Computed values

(1 1 4)-oriented Ag<sub>7</sub>NaNb<sub>4</sub>O<sub>24</sub>Ta<sub>4</sub> surface [I4mm] by r2SCAN (remark: perhaps lowered by a distortion) => E<sub>surf</sub> 1.0 J/m²
(1 0 2)-oriented stannite CuInS<sub>4</sub>Zn<sub>2</sub> surface [I-42m] by r2SCAN => r²SCAN adsorption energy E<sub>ads</sub> of molecularly adsorbed H<sub>2</sub> -0.07 eV
AlCuPu [Imma] by r2SCAN => mass density 10.25 g/cc, E<sub>hull</sub> (compound itself excluded from the hull) 29 meV per atom, E<sub>coh</sub> 3.89 eV/atom, total DOS at the Fermi energy 0.76 per eV per atom
KO<sub>6</sub>Os<sub>2</sub> [I4<sub>1</sub>22] by r2SCAN+rVV10 => E<sub>form</sub> -1.3 eV/atom
S<sub>3</sub>Zr<sub>2</sub> [C2/m] by HSE06 => calculated electronic band gap 0.0 eV
CaPtIn2 [Cmcm], neutral In vacancy by r2SCAN => vacancy-induced change in total magnetic moment 0.00 Bohr magnetons
Cs2CaCl4 [I4/mmm] by HSE06 (remark: with a line 85% as strong at 65 cm⁻¹) => HSE06 Raman shift of the most intense line above 50 cm⁻¹ 185 cm-1
(2 0 1)-oriented ordered Zr<sub>0.8</sub>Ti<sub>0.2</sub>N surface [C2/m] by r2SCAN => E<sub>surf</sub> 1.8 J/m²
IInS [Pmmn] by r2SCAN+rVV10 => E<sub>form</sub> -0.7 eV/atom
In<sub>4</sub>O<sub>12</sub>Sn<sub>3</sub> [P-1], interstitial phosphorus atom by the study of a defect (r2SCAN, against HSE06's band edges) => defect formation energy at mid-gap under the most favorable growth conditions -3.11 eV, interstitial formation energy at mid-gap (elemental reference) -5.03 eV
α-O<sub>4</sub>SnW by DD-r2SCANH with spin-orbit coupling => energy by which the lowest direct gap exceeds the band gap with the DD-r2SCANH functional 0.04 eV
BaPt2Pb2 [P21/m] by r2SCAN => shear elastic modulus 21 GPa, E-modulus 57 GPa
Au<sub>6</sub>CuIn<sub>2</sub> [P4<sub>2</sub>/mnm] by r2SCAN => shear elastic modulus 21 GPa, E-modulus 59 GPa
HfTa5C6 [C2/m] by PBEsol => shear elastic modulus 227 GPa, E-modulus 554 GPa
O<sub>5</sub>PSb [C2/c] by r2SCAN+rVV10 => mass density 4.49 g/cc, E<sub>hull</sub> (compound itself excluded from the hull) -106 meV per atom, E<sub>coh</sub> 4.93 eV/atom
CaHf4N6 [Cmcm] by a search for surface states (r2SCAN) => calculated extent of unoccupied surface states into the band gap 0.00 eV, calculated extension of filled surface states into the gap from the valence band edge 0.42 eV, calculated total in-gap energy width of surface states 0.42 eV
HgK<sub>2</sub>O<sub>2</sub> [I4/mmm] by HSE06 => calculated electronic band gap 3.4 eV
CoO<sub>6</sub>Sr<sub>2</sub>W [P2<sub>1</sub>/c], face: (0 1 0), u: Co 4.3 by r2SCAN+U with 4.3 eV on Co => O₂ evolution overvoltage 1.02 V, ΔG(OH* → O*) 2.25 eV, Gibbs free energy of OH adsorption 0.26 eV
GaGdPd<sub>2</sub> [Pnma] by r2SCAN (remark: the magnetic order is undecided) => magnetic moment per atom 0.0 μB per atom
ScTi2N3 [Immm], dilute In solute by r2SCAN => solution energy of In relative to its pure element 2.45 eV, In solution enthalpy at saturation 2.45 eV, In impurity relaxation volume Ω<sub>rel</sub> 7.0 Å³
GeHgK<sub>2</sub>S<sub>4</sub> [I-42m] by r2SCAN+rVV10 => magnetic moment per atom 0.0 μB per atom
CaPt<sub>2</sub>Zn<sub>2</sub> [I4/mmm] by r2SCAN+rVV10 => elongation ratio of the Wulff shape 1.23, equilibrium crystal shape (ECS) flatness 1, weighted surface energy γ̄ (Wulff shape) 1.403 J/m², E<sub>f</sub> of a 5 nm nanoparticle -0.530 eV/atom, ECS sphericity 0.94
(10-11)-oriented AsRuZr surface [P-62m] by r2SCAN+rVV10 => work function 3.9 eV
La12Ni23Rh36Be [P-6m2] by r2SCAN => atomic volume 16 Å³ per atom